| Crystal | Space group | Case | Theory | Remark | Result |
|---|---|---|---|---|---|
| rhombohedral barium cerate | - | conduction-band electrons | r²SCAN + SOC | The electrons are so heavy that they may hop rather than move in bands, which the calculation assumes | thermopower S with 1e+18 carriers/cm³ at 900 K -1020 μV K⁻¹; thermopower S with 1e+19 carriers/cm³ at 900 K -823 μV K⁻¹; thermopower S with 1e+20 carriers/cm³ at 900 K -625 μV K⁻¹; thermopower S with 1e+21 carriers/cm³ at 900 K -427 μV K⁻¹ |
| Sr2Ti7O16 | R-3 | conduction-band electrons | HSE06 + SOC | The electrons are so heavy that they may hop rather than move in bands, which the calculation assumes | thermopower S with 1e+18 carriers/cm³ at 900 K -879 μV K⁻¹; thermopower S with 1e+19 carriers/cm³ at 900 K -680 μV K⁻¹; thermopower S with 1e+20 carriers/cm³ at 900 K -482 μV K⁻¹; thermopower S with 1e+21 carriers/cm³ at 900 K -282 μV K⁻¹ |
| chalcopyrite CdGeP2 | I-42d | electrons | HSE06 + SOC | - | thermopower S with 1e+18 carriers/cm³ at 900 K -513 μV K⁻¹; thermopower S with 1e+19 carriers/cm³ at 900 K -339 μV K⁻¹; thermopower S with 1e+20 carriers/cm³ at 900 K -233 μV K⁻¹; thermopower S with 1e+21 carriers/cm³ at 900 K -125 μV K⁻¹ |
| β-calcium tetraborate | - | valence-band holes | r²SCAN + SOC | - | thermopower S with 1e+18 carriers/cm³ at 900 K 835 μV K⁻¹; thermopower S with 1e+19 carriers/cm³ at 900 K 636 μV K⁻¹; thermopower S with 1e+20 carriers/cm³ at 900 K 438 μV K⁻¹; thermopower S with 1e+21 carriers/cm³ at 900 K 240 μV K⁻¹ |
| antifluorite Rb2S | Fm-3m | holes | HSE06 + SOC | - | thermopower S with 1e+18 carriers/cm³ at 900 K 892 μV K⁻¹; thermopower S with 1e+19 carriers/cm³ at 900 K 694 μV K⁻¹; thermopower S with 1e+20 carriers/cm³ at 900 K 496 μV K⁻¹; thermopower S with 1e+21 carriers/cm³ at 900 K 297 μV K⁻¹ |
| La2Ti3O9 | P-1 | electrons | HSE06 + SOC | - | thermopower S with 1e+18 carriers/cm³ at 900 K -731 μV K⁻¹; thermopower S with 1e+19 carriers/cm³ at 900 K -532 μV K⁻¹; thermopower S with 1e+20 carriers/cm³ at 900 K -333 μV K⁻¹; thermopower S with 1e+21 carriers/cm³ at 900 K -127 μV K⁻¹ |
| SrCaTe2 | R-3m | conduction-band electrons | HSE06 + SOC | - | thermopower S with 1e+18 carriers/cm³ at 900 K -622 μV K⁻¹; thermopower S with 1e+19 carriers/cm³ at 900 K -424 μV K⁻¹; thermopower S with 1e+20 carriers/cm³ at 900 K -232 μV K⁻¹; thermopower S with 1e+21 carriers/cm³ at 900 K -81 μV K⁻¹ |
| Sn2Nb2O7 | C2/m | valence-band holes | r²SCAN + SOC | - | thermopower S with 1e+18 carriers/cm³ at 900 K 664 μV K⁻¹; thermopower S with 1e+19 carriers/cm³ at 900 K 466 μV K⁻¹; thermopower S with 1e+20 carriers/cm³ at 900 K 272 μV K⁻¹; thermopower S with 1e+21 carriers/cm³ at 900 K 109 μV K⁻¹ |
| Mg2CdZn2Se5 | Imm2 | conduction-band electrons | HSE06 + SOC | - | thermopower S with 1e+18 carriers/cm³ at 900 K -409 μV K⁻¹; thermopower S with 1e+19 carriers/cm³ at 900 K -219 μV K⁻¹; thermopower S with 1e+20 carriers/cm³ at 900 K -76 μV K⁻¹ |
| SrYO(BO3) | Pnma | conduction-band electrons | HSE06 + SOC | - | thermopower S with 1e+18 carriers/cm³ at 900 K -570 μV K⁻¹; thermopower S with 1e+19 carriers/cm³ at 900 K -373 μV K⁻¹; thermopower S with 1e+20 carriers/cm³ at 900 K -190 μV K⁻¹; thermopower S with 1e+21 carriers/cm³ at 900 K -78 μV K⁻¹ |
| Y2MgTe4 | C2/m | valence-band holes | r²SCAN + SOC | The undoped crystal's own electrons and holes change the coefficient by 10 μV/K or more up to 10¹⁸ per cm³ at 900 K, and the second set's often at heavier doping and lower temperature too. Those values hang on the gap, and on giving electrons and holes the same relaxation time. r2SCAN usually makes a gap too narrow. HSE06 gives these bands a gap of 1.25 eV | thermopower S with 1e+18 carriers/cm³ at 900 K 531 μV K⁻¹; thermopower S with 1e+19 carriers/cm³ at 900 K 426 μV K⁻¹; thermopower S with 1e+20 carriers/cm³ at 900 K 240 μV K⁻¹; thermopower S with 1e+21 carriers/cm³ at 900 K 87 μV K⁻¹ |
| Cu(NH3)2Br | C2/c | electrons | r²SCAN + SOC | - | thermopower S with 1e+18 carriers/cm³ at 900 K -550 μV K⁻¹; thermopower S with 1e+19 carriers/cm³ at 900 K -353 μV K⁻¹; thermopower S with 1e+20 carriers/cm³ at 900 K -169 μV K⁻¹ |